Calculated properties

Formula; Space group; Case; Method; Remark; Result
saddle-point configuration for an inward S hop at the (Ni,Si)-terminated NiSi(111) surface; -; axes b < a < c, 1.3 S atoms/nm², between its most stable site up to 2.15 Å deep and that 2.15 to 4.3 Å deep; rev-vdW-DF2; the saddle leads to a state with a displaced host atom; "maximal displacement magnitude among host atoms 1.55 Å; E_strain(host) 3.50 eV"
thermal ALD of Rh on Rh(111) using sequential pulses of Rh(Me-amd)(CO)2, HI and H2; -; doses: 10 Pa for 2 s then 100 Pa for 10 s then 100 Pa for 10 s, with 5 s purges, Me-amd: N,N'-dimethylacetamidinate; a mean-field microkinetic model on RPBE//rev-vdW-DF2 (worse than guessing on published processes); "this model missed its lab check; the model has no sink for the precursor's carbon, so any that stays limits growth; no sign that the precursor is stable; near this end, growth that counts as self-limited may still rise with the dose"; maximum deposition temperature within the ALD window, scanned from 50 to 400 °C 325 °C
AlH3Cl(ads) on Al3Ta(110) with Al termination; -; -; r2SCAN+rVV10//rev-vdW-DF2; the same calculation in rev-vdW-DF2 missed its lab check; E_form (ref. Al(s), HCl(g), H2(g)) -2.52 eV
the reaction NH3* → NH2* + H* on Ir(111) precovered with 1.2 (EtCp) per nm²; -; 1.61 nm² cell; harmonic transition-state theory on optB88-vdW//rev-vdW-DF2; the same calculation in rev-vdW-DF2 missed its lab check on clean surfaces' barriers; "base-10 logarithm of the forward reaction rate constant in s⁻¹ at 200 °C 1.9; base-10 logarithm of the forward reaction rate constant in s⁻¹ at 300 °C 3.7; base-10 logarithm of the forward reaction rate constant in s⁻¹ at 400 °C 5.1; base-10 logarithm of the per-site reverse rate constant in s⁻¹ at 300 °C and unit coverages 7.5"
PH2 adsorbed on Al-terminated θ-CuAl2(001); -; -; RPBE//rev-vdW-DF2; the same calculation in rev-vdW-DF2 missed its lab check; formation energy with PH3(g) and H2(g) as reference states -0.56 eV
amorphous InGaZnO4 generated with a cooling rate of 270 K/ps; -; "O atom (bonded to 2 In and 2 Zn; 3.88 Å from the defect) at an O vacancy holding one H (charge +1; as H on metal; the missing O was bonded to 2 In and 2 Ga; nearest metals Ga at 1.9 Å, In at 2.2 Å, Ga at 2.6 Å, In at 2.8 Å and In at 3.5 Å)"; r²SCAN; "such values missed their lab check; a learned potential made the glass"; "electric quadrupole coupling constant C_Q of the O-17 nucleus -2.38 MHz; quadrupolar asymmetry parameter ηQ 0.61"
wurtzite ZnO; P63mc; K on Zn's site, in its lowest form at each charge; HSEsol; not checked against measurements; "lowest of the three principal elastic dipole components, charge -1, Fermi level pinned to the VBM (positive = lattice dilation) 11.0 eV; median eigenvalue of Pij for q = -1 and EF = Ev (positive = lattice expansion) 11.4 eV; largest principal value of the elastic dipole tensor in charge state -1 with the Fermi level at the VBM (positive for lattice expansion) 11.4 eV"
perovskite (SrHfO3)_8 cell with Hf occupying 1 of the Sr positions and 1 more left vacant; -; lowest arrangement found, stress-free, space group Pmm2, pseudocubic axes a ≤ b ≤ c; r2SCAN+rVV10; not checked against measurements; "cell length a 4.006 Å; unit-cell dimension b 4.044 Å; c-axis length 4.075 Å; formula unit volume Vfu 66.02 Å^3; average inter-octahedral bond angle at the shared anions 153.2 deg"
bare ruthenium(0001); -; "reaction [C3H7O]* + HfCp(NMe2)3 → NMe2* + [C3H7O]Hf(C5H5)(NMe2)2 (HfCp(NMe2)3 = (cyclopentadienyl)tris(dimethylamido)hafnium) at a full inhibitor layer of isopropanol (bound by iPrOH → C3H7O* + ½ H2; 3.8 per nm²), 1.57 nm² cell"; rev-vdW-DF2//r2SCAN+rVV10; not checked against measurements; ΔEr for forming the adsorbed products from the non-interacting reactants -0.73 eV
reaction cyclo[CCHCHCHCH]* → CHCHCHCHC* on Si-terminated TiSi(210) (axes b < c < a); -; -; r2SCAN+rVV10//rev-vdW-DF2; "the same calculation in rev-vdW-DF2 missed its lab check; a much lower path may exist"; barrier height from the adsorbed reactant to the transition state 1.78 eV
H-covered In0.5Ga0.5P(001)-2×2; -; "band of the bend of PH bonded to Ga, In and P (the lower in wavenumber of 2 such; one mode per cell) at the reacting site before the step PH3(g) + H* → PH2* + H2(g) (at a surface P atom; with one H on each dimer), 1.3 nm² cell"; GGA-PBEsol; -; harmonic frequency ω 565 cm-1
hydroxylated α-Al2O3(0001) with 15.3 × 10¹⁴ bridging OH cm⁻², after replacing 10.2 × 10¹⁴ OH cm⁻² by F; -; reaction OH(surface) + 1/2 F2(g) → F(surface) + 1/2 O2(g) + 1/2 H2(g), 1.37 nm² cell; r2SCAN+rVV10; not checked against measurements; mean energy of reaction for building up this coverage from zero -0.88 eV
w-AlN:B with B at 6.25% of cation sites; -; stress-free, one quasi-random Al45B3N48 cell, single domain; HSE; not checked against measurements; "e33 1.47 C/m²; e31 -0.57 C/m²; e15 -0.27 C/m²; effective piezoelectric stress coefficient e31,f of a clamped film -0.99 C/m²"
gas-phase abstraction Ru(EtCp)(dmpd) + OH → Ru(cyclo[C(CH2CH2)CHCHCHCH])(dmpd) + H2O; -; dmpd: 2,4-dimethylpentadienyl; ωB97X-D3(BJ); -; "ΔS‡(298 K, 1 bar) relative to separated reactants on the doublet surface -152.1 J/(mol K); zero-point energy correction to the activation enthalpy from separated reactants (doublet pathway) -5.4 kJ/mol"
O vacancy near the SiO2/4H-SiC interface on the polar basal-plane faces; -; 0.4 Å into the amorphous SiO2 from interface 2, the C face, (000-1), of 4H-SiC against SiO2, total charge 0, reaction: Si-C + H2O → Si-OH + H-C; r2SCAN + harmonic transition-state theory; "one path at one site in one model; only H's modes are counted, with one too many at the saddle; no tunnelling; not checked against measurements"; "forward H/D kinetic isotope effect at 125 °C 0.9; forward H/D kinetic isotope effect at 400 °C 0.9; kH/kD for the reverse reaction at 125 °C 0.7; kH/kD for the reverse reaction at 400 °C 0.8"
H-terminated Ge(100)-(2×1) (one H per dimer atom); -; etch step (*Ge)2(*GeH)GeH + H2O(g) + H2O(g) → (*Ge)2(*GeH)Ge(OH) + H2(g) + H2O(g) (H2O replacing H, with a second H2O as the proton's relay), 1.28 nm² cell; HSE06-D3(BJ)//r2SCAN+rVV10; its k-points omit Γ, so the gap may be too wide; vacuum-referenced energy of the slab's lowest unoccupied state after reaction and desorption of any volatile product -3.38 eV
Cu2O(100) with 5.6×10¹⁴ cm⁻² bridging OH (copper native oxide model); -; "reaction O-[C3H9Si]* + MoCl5 → O-MoCl4* + [C3H9Si]Cl at a full inhibitor layer of (dimethylamino)trimethylsilane (bound by SiMe3(NMe2) + H* → SiC3H9* + C2H7N; 2.8 per nm²), less one molecule per cell,, 1.43 nm² cell, gas at 10 Pa"; transition-state theory on optB88-vdW//r2SCAN+rVV10; "not checked against measurements; an unconfirmed saddle; with estimated vibrations"; log k (base 10, k in s⁻¹) for the surface reaction from the adsorbed state at 400 °C -2.7
clean p(2×2) Si(100) with tilted (buckled) surface dimers and adsorbed C2H6; -; coverage 0.85 per nm², intact; ωB97M-V//r2SCAN+rVV10; the same calculation in r2SCAN+rVV10 missed its lab check; adsorbate binding energy Eb (more negative = stronger binding) -0.35 eV
Mo; Im-3m; P trapped at a vacancy, P next to 14 Mo, including the vacancy's formation, P taken from P2 gas; RPBE on rescaled r2SCAN geometries; not checked against measurements; "solution energy without ZPE correction -0.60 eV; energy of solution corrected for zero-point vibrations using r2SCAN frequencies -0.59 eV"
entrance-channel complex of the gas-phase WCl5 + Si(OCH3)(OSiH3)3 → W(CH3O)Cl4 + SiCl(OSiH3)3 reaction; -; "doublet; second reactant: a molecular model of a methoxy group; surface modeled: silica"; r2SCAN-D4//ωB97X-D3(BJ); "not checked against measurements; strong spin-orbit coupling is left out"; ΔH_298 with respect to the isolated reactants -68.4 kJ/mol
bare W(110); -; ordered monolayer of the amine C10H6F17N (R-NH2 → RNH2*, R = 1H,1H,2H,2H-perfluorodecyl), 2.36 molecules per nm², 1 per cell; optB88-vdW on rev-vdW-DF2 geometries; "not checked against measurements; noisy by about 0.05 eV"; work function of the surface without the monolayer 5.06 eV
a-In–Ga–Zn–O with cation ratio In:Ga:Zn = 2:1:2; -; "In atom (bonded to 5 O; 2.77 Å from the defect) at interstitial H (charge +1; as a hydroxyl; nearest metals Zn at 2.5 Å, Zn at 2.6 Å, In at 2.8 Å, Zn at 2.9 Å and Zn at 3.0 Å)"; r²SCAN; "such values missed their lab check, which had only other elements; a learned potential made the glass"; "QCC C_Q for In-115 -221 MHz; quadrupolar asymmetry parameter ηQ 0.32"
a-In–Ga–Zn–O with cation ratio In:Ga:Zn = 2:1:1; -; "O atom (bonded to 1 In, 1 Ga and 1 Zn; 3.13 Å from the defect) at an O vacancy holding one H (charge -1; as H on metal; the missing O was bonded to 3 In and 1 Zn; nearest metals Ga at 1.6 Å, In at 1.7 Å, In at 2.4 Å, Zn at 3.0 Å and In at 3.6 Å)"; HSE06 on r2SCAN geometries; "such values missed their lab check; a learned potential made the glass; metals trap two of the electrons, and in HSE06 such forms are almost never as stable as charge +1"; electric quadrupole coupling constant C_Q of the O-17 nucleus 4.83 MHz
an isolated pair of neutral Ca and Y atoms; -; lowest electronic state found; scalar-relativistic r2SCAN; -; "energy of the next electron configuration found above the lowest at 0.7 Å separation 0.14 eV; energy of the next electron configuration found above the lowest at 0.8 Å separation 0.24 eV; energy of the next electron configuration found above the lowest at 0.9 Å separation 0.61 eV; energy of the next electron configuration found above the lowest at 1 Å separation 0.46 eV; energy of the next electron configuration found above the lowest at 1.1 Å separation 0.74 eV; energy of the next electron configuration found above the lowest at 1.2 Å separation 0.13 eV"
3-hexyne adsorbed on amorphous SiO2 with 4.1 Si-CH3 per nm²; -; coverage 0.69 per nm², reacted: C7H13 (with CH3 from the surface, on Si); ωB97M-V//r2SCAN+rVV10; "not checked against measurements; one small patch, and a learned potential made the glass; other products may be lower"; reactive adsorption energy relative to the gas-phase molecule (negative = exothermic) -1.58 eV
InMe3 adsorbed on bare TiN(100); -; coverage 0.86 per nm², intact; rev-vdW-DF2; -; shortest bond from adsorbate In to surface N 2.38 Å
gaseous Zr(NMe2)3(NEt2); -; -; PBE0-D3(BJ); -; "shortest center-to-ligand Zr-N distance 2.051 Å; r_max(Zr–N), central atom to ligand 2.058 Å; intrinsic atomic orbital charge on the central Zr 1.37 e; q_Bader(Zr), central atom 2.39 e"
HfO2/SiO2/Si(001) stack with Al doping in the dielectric; -; "Si atom (bonded to 4 Si at 2.33 to 2.37 Å; 1.8 Å into the Si from the Si/SiO2 interface at the channel's upper face) in a stack"; r2SCAN ΔSCF on HSE06 geometries; "atoms' shifts narrowly missed their lab check; one small model of the interface; the frozen core made Si's shifts 12% too large in test molecules"; Si 2p binding energy shift relative to the average inside the Si layer -0.24 eV
amorphous Ta2O5 surface with an OH density of 4.7 nm⁻²; -; "reaction [C2H3O2]H* + Hf(NMe2)4 → [C2H3O2]Hf(NMe2)3* + HNMe2 (Hf(NMe2)4 = tetrakis(dimethylamido)hafnium) at a full inhibitor layer of acetic acid (bound by AcOH + OH* → C2H3O2* + H2O; 3.9 per nm²), 1.27 nm² cell, gas at 10 Pa"; transition-state theory on r2SCAN+rVV10; "not checked against measurements; an upper limit; one patch of a glass that a learned potential made; the slab has a lower form; with estimated vibrations"; "Ea,des of the gaseous product at 250 °C (Arrhenius) 0.56 eV; log10 of the frequency factor for desorption of the gaseous product in s⁻¹ at 250 °C 18.3; log10 of the desorption rate constant of the gaseous product in s⁻¹ at 250 °C 12.8; log10 of the reactive sticking probability at 250 °C 0.0"
Ir adatom on a free-standing 1H-MoS2 monolayer with a single top-side S vacancy, biaxially stretched by 6%; -; -; rev-vdW-DF2 on r2SCAN+rVV10 geometries; the same calculation in r2SCAN+rVV10 missed its lab check; "adsorption energy at the most stable site, relative to the isolated atom (positive = bound) 6.65 eV; ETS − E_free atom for penetration through the sheet -5.21 eV"
rock salt MgO; -; Ge(Mg) defect, charge +2, atom: Mg with 6 O at 2.05 to 2.33 Å, 4.3 Å from the defect; HSE06 ΔSCF on r2SCAN geometries; "such values missed their lab check, which had only other elements; the frozen core may make Mg's shifts 10 to 20% too large"; change in magnesium 2p binding energy from its perfect-crystal value 0.83 eV
zinc blende AlN co-doped with 16.7% Li and 16.7% V on the cation sites; -; stress-free, one quasi-random Al32Li8V8N48 cell; HSE06 on r2SCAN+rVV10 geometries; "not checked against measurements; a structure wasn't relaxed in its final electronic state; a structure has almost no gap, so the k-mesh may be too coarse; an electronic state is unsure; sensitive to the k-mesh or electronic state"; energy relative to the wurtzite phase 34.9 meV per formula unit